Calculated properties

Q: What does PET-OMat-S (machine-learned potential) give for CuNb2Sb3 (P-4m2) (remark: without LO-TO splitting)?
A: The highest zone-center phonon frequency is 212 cm⁻¹.

Q: What does MACE-MPA-0 (machine-learned potential) give for tetragonal Ti3Mn2Fe (P4/mmm, #123) (remark: without LO-TO splitting)?
A: The highest zone-center phonon frequency is 304 cm⁻¹.

Q: What does HSE give for Ga3SeS (P2/m) (remark: without LO-TO splitting)?
A: The highest zone-center phonon frequency is 240 cm⁻¹.

Task: estimate the r²SCAN result for rhombohedral Ir4P4Te3S (R3, #146) (remark: without LO-TO splitting).
Answer: highest zone-center phonon frequency 403 cm⁻¹

Task: estimate the MACE-MPA-0 (machine-learned potential) result for rhombohedral In2Al5As4Bi3 (R3m, #160) (-1.6% [1-100] uniaxial strain) (remark: without LO-TO splitting).
Answer: highest zone-center phonon frequency 343 cm⁻¹

Q: What does r²SCAN give for trigonal GaAlNP (P3m1, #156) (at 3 gigapascals) (remark: without LO-TO splitting)?
A: The highest zone-center phonon frequency is 695 cm⁻¹.

Task: estimate the HSEsol result for tetragonal PdNiSn4 (P4/mmm, #123) (remark: without LO-TO splitting).
Answer: highest zone-center phonon frequency 180 cm⁻¹

Task: estimate the Stillinger-Weber (force field) result for trigonal Zn6S4SeTe (P3m1, #156) (remark: without LO-TO splitting).
Answer: highest zone-center phonon frequency 453 cm⁻¹

Task: estimate the GGA-PBEsol result for monoclinic Rb2SnZn2Te4 (C2/m, #12) (remark: without LO-TO splitting).
Answer: highest zone-center phonon frequency 193 cm⁻¹

Task: estimate the HSE06+D3(BJ) result for monoclinic Ge3S5Se (Cm, #8) (remark: without LO-TO splitting).
Answer: highest zone-center phonon frequency 405 cm⁻¹

Task: estimate the HSE result for monoclinic Li4SnSiS6 (Cm, #8) (remark: without LO-TO splitting).
Answer: highest zone-center phonon frequency 587 cm⁻¹

Task: estimate the GGA-PBEsol result for LaInSe2 (Pmn21) (remark: without LO-TO splitting).
Answer: highest zone-center phonon frequency 197 cm⁻¹

Q: What does LDA give for alpha′-Ag3In (Pm-3m) (+3.38% shear strain between [001] and [110]) (remark: without LO-TO splitting)?
A: The highest zone-center phonon frequency is 168 cm⁻¹.

Q: What does LDA give for rhombohedral Sn2GeSe6 (R-3, #148) (remark: without LO-TO splitting)?
A: The highest zone-center phonon frequency is 260 cm⁻¹.

Task: estimate the GGA-PBEsol result for cubic ScPdCuZn (F-43m, #216) (remark: without LO-TO splitting).
Answer: highest zone-center phonon frequency 245 cm⁻¹

Task: estimate the GGA-PBEsol result for tetragonal InGaSb2 (P-4m2, #115) (strained +3.6% in shear between [110] and [001]) (remark: without LO-TO splitting).
Answer: highest zone-center phonon frequency 207 cm⁻¹

Q: What does GGA-PBEsol give for Nb3Au2 (I4/mmm) (+1.2% biaxial strain in the (001) plane) (remark: without LO-TO splitting)?
A: The highest zone-center phonon frequency is 246 cm⁻¹.

Task: estimate the MACE-MPA-0 (machine-learned potential) result for monoclinic Pb7Se2Te5 (C2/m, #12) (remark: without LO-TO splitting).
Answer: highest zone-center phonon frequency 140 cm⁻¹

Task: estimate the GGA-PBEsol result for tetragonal In2GaPSb2 (P-4m2, #115) (remark: without LO-TO splitting).
Answer: highest zone-center phonon frequency 294 cm⁻¹

Q: What does r²SCAN give for orthorhombic Pb2MgSSe2 (Imm2, #44) (remark: without LO-TO splitting)?
A: The highest zone-center phonon frequency is 217 cm⁻¹.

Q: What does GGA-PBEsol give for monoclinic CaMg2Ga2N4 (Cm, #8) (remark: without LO-TO splitting)?
A: The highest zone-center phonon frequency is 732 cm⁻¹.

Q: What does r²SCAN give for hcp Fe (P63/mmc) (remark: without LO-TO splitting)?
A: The highest zone-center phonon frequency is 338 cm⁻¹.

Task: estimate the GGA-PBEsol result for tetragonal YAu2Si2 (I4/mmm, #139) (remark: without LO-TO splitting).
Answer: highest zone-center phonon frequency 489 cm⁻¹

Q: What does GGA-PBEsol give for rhombohedral HfTeF2 (R3m, #160) (remark: without LO-TO splitting)?
A: The highest zone-center phonon frequency is 501 cm⁻¹.